First-principles data

Hf on Si's site near the interface of monoclinic HfO2(001) on amorphous SiO2, 1.6 Å into the amorphous SiO2 from interface 2, at a site bonded to 4 O / hybrid DFT (HSE06) (remark: one site in one model; one charge is only metastable; includes a wider rearrangement of the stack; not converged with the cell's size; this method missed its lab check; includes rebonding) / optical level for charge -2 to -1, above the valence-band maximum of monoclinic HfO2 4.81 eV / reorganization energy in the final charge state, q = -2 → -1 0.92 eV / mass-weighted distortion ΔQ (-1/-2) 5.5 amu^½ Å